Calculated properties

[r2SCAN+rVV10] Al1 Co1 Mn2 [F4̄3m, #216], +3% shear strain between [110] and [001]: total energy per atom referenced to zero strain = 4.414 meV/atom, shear stress component = 3.682 GPa
[r2SCAN] Ca1 Ge2 In2 [P3̄m1, #164]: V/N = 25 Å³/atom
[PET-OMAD-S (machine-learned potential)] Ag2 Cd1 Ge1 Se2 Te2 [C2, #5], +1.5% biaxial strain in the (100) plane: V/N = 29 Å³/atom
[MS-PBEl] Zr2Ti3Ir [R-3m]: V/N = 18 Å³/atom
[TASK] Ca2 I1 P1 [R3m, #160]: effective mass of electrons = 0.67 m₀
[HSE06] Sc3 Sn1 [P6₃/mmc, #194] (remark: doubtful: the k-mesh, or the interpolation on it, may be too coarse): N(E) within ~0.2 eV of E_F = 1.180 states/eV per atom
[PET-OMat-S (machine-learned potential)] Co1 Mn1 Ta4 [I422, #97]: bulk modulus B_0 = 207 GPa
[vdW-DF3-opt1] H1 I2 K1 [I4/mcm, #140], -1.5% biaxial strain in the (001) plane: V/N = 32 Å³/atom
[HSE06] MgScSn2 [P4/mmm]: bulk modulus B_0 = 64 GPa
[HSEsol+SOC] Mg2In3GaO8 [R-3m]: calculated E_g (direct) = 3.525 eV
[HSE06] Al4 As4 Co1 Se1 [R3m, #160]: net magnetization = 0.3 Bohr magnetons per atom
[HSE06] C1 Cu1 Ti2 [P6₃/mmc, #194]: calculated bandgap energy = 0.0 eV
[r2SCAN+D3(BJ)] Au2 O4 Sr1 [I4₁/a, #88]: E_f = -1.3 eV/atom
[HSE06] Hf2 Ru1 Si2 [Immm, #71]: bulk modulus B_0 = 193 GPa
[PBEsol] Cd1 P3 Sb1 Si2 Zn1 [P1, #1] (remark: without LO-TO splitting): highest-frequency Γ mode without LO–TO splitting = 466 cm⁻¹
[r2SCAN+SOC] C1 Ge4 Si2 Sn1 [Pm, #6]: V/N = 20 Å³/atom
[r2SCAN] O6 Sr2 Ti1 Zr1 [C2/m, #12], -0.8% biaxial strain in the (001) plane: static dielectric constant ε_0 = 64
[DD-RSH-CAM] S5 Se1 Zr3 [R3, #146], +1% biaxial strain in the (0001) plane, other dimensions held: calculated E_g (direct) = 2.361 eV
[PET-OMat-S+D3(BJ) (machine-learned potential)] Bi4 Cl4 O1 S1 Se2 [Cm, #8], +1.5% uniaxial strain along [001] (remark: doubtful: it relaxed to a cell whose proportions differ from the given one's by over 8%): wavenumber of the lowest-lying optical phonon at the Brillouin zone centre (negative if imaginary) = 14.73 cm⁻¹
[vdW-DF-cx] BeCd3Se2Te2 [Pmm2], on the lattice of BeHg3Se2Te2: calculated E_g (direct) = 0.552 eV
[vdW-DF2] BeCdZn2S4 [Amm2]: V/N = 21 Å³/atom
[N12-SX] Cu1 Fr5 O2 Se1 [P4/mmm, #123]: calculated E_g (direct) = 1.575 eV
[HSE06+D3] In1 Se1 [C2/m, #12], +0.75% biaxial strain in the (100) plane: calculated bandgap energy = 1.8 eV [measured: unstrained In1 Se1 (γ (In1 Se1-I)): band gap 1.27 eV (298 K)]
[MACE-MPA-0 (machine-learned potential)] Au2 Ba4 O4 S4 Sr1 [Immm, #71]: E_f = -1.6 eV/atom